compound  symmetry  theory  incompressibility [GPa]
ZnGa4As4S  R3m  r2SCAN+rVV10  75
Zn3Al24O40  Cm  DFT (r2SCAN)  202
Sr2PtZn  R3m  r2SCAN+rVV10  29
Mg2NiIr5B2  P4/mbm  DFT (r2SCAN)  243